{"compound": "MgPd7As2", "space_group": "I4/mmm", "method": "r2SCAN", "formation energy per atom [eV atom⁻¹]": -0.47}
{"compound": "Pb3CdSe4", "space_group": "R-3m", "method": "r²SCAN+rVV10", "in-plane (ab) hole effective mass [mₑ]": 0.30, "hole effective mass along c [mₑ]": 0.24}
{"compound": "EuCuP", "space_group": "P63/mmc", "method": "r2SCAN", "per-atom electron population of the occupied Eu(5d) states": 1.7, "per-atom electron population of the occupied Eu(4f) states": 6.8, "occupied Eu 4f band center relative to the Fermi level [eV]": -0.33, "per-atom electron population of the occupied Cu(3d) states": 9.7, "occupied Cu 3d band center relative to the Fermi level [eV]": -3.54, "per-atom electron population of the occupied P(3p) states": 4.0}
{"compound": "triclinic C34H22N6O14Zn4", "space_group": "P-1", "method": "r²SCAN+rVV10", "formation energy per atom [eV atom⁻¹]": -0.41}
{"compound": "RbP15", "space_group": "P-1", "method": "r²SCAN+rVV10 shifted to the HSE06 gap", "long-wavelength index of refraction": 2.77, "high-frequency relative permittivity": 7.69, "n(589 nm)": 3.10, "Δn(λ → ∞)": 0.383, "Δn at 589 nm": 0.604, "E_onset (direct absorption, α = 1/μm) [eV]": 2.34}
{"compound": "orthorhombic Ca2PdGe3 (calcium palladium germanide)", "space_group": "Fmmm", "method": "r2SCAN", "450 nm reflectance [%]": 43, "550 nm reflectance [%]": 44, "633 nm reflectance [%]": 41, "650 nm reflectance [%]": 41}
{"compound": "tetragonal La2TcO5 (lanthanum technetium oxide)", "space_group": "I4/m", "method": "r2SCAN", "electron effective mass in the ab plane [mₑ]": 8.5, "electron effective mass along [001] [mₑ]": 6.0}
{"compound": "triclinic Cr2 Mg1 O16 P4 Sb2", "space_group": "P-1", "method": "r²SCAN+U", "saturation magnetization [T]": 0.27}
{"compound": "KNaHfBr6", "space_group": "P-31c", "method": "r²SCAN+rVV10", "electron effective mass in the ab plane [mₑ]": 6.2, "electron effective mass along [001] [mₑ]": 14}
{"compound": "K3PrBi2Se6", "space_group": "C2/m", "method": "r²SCAN+rVV10", "nearest-neighbour Bi–Se distance [angstrom]": 2.96, "nearest-neighbour Pr–Se distance [angstrom]": 2.99, "nearest-neighbour K–Se distance [angstrom]": 3.26}
{"compound": "orthorhombic Na2AgSb (sodium silver antimonide)", "space_group": "Cmcm", "method": "r²SCAN+rVV10", "formation energy per atom [eV atom⁻¹]": -0.42}
{"compound": "monoclinic (H3O)2SnCl6·8H2O", "space_group": "P2_1/c", "method": "r²SCAN+rVV10", "per-atom electron population of the occupied H(1s) states": 0.4, "H 1s-band center vs. VBM (occupied states) [eV]": -6.77, "per-atom electron population of the occupied Cl(3p) states": 5.5, "Cl 3p-band center vs. VBM (occupied states) [eV]": -1.06}